Computed values

crystal, symmetry, case, method, calculated minimum direct band gap [eV]
ScAlN2, R3m, +2% biaxial strain in the (0001) plane, DD-RSH-CAM, 4.804
PbSnAg2Br6, "Cm, #8", -, PBEsol, 2.299
MgCd6S7, "R3m, #160", -, r2SCAN0, 3.264
NaAu3ZrTe4, P-43m, -, MS1, 0.877